a learned potential (on structures that it relaxed and DFT didn't) run on magnesium monoxide, ion: H, by: interstitial, directions: 1 finished: lowest barrier to long-range interstitial H migration from a machine-learned interatomic potential = 0.44 eV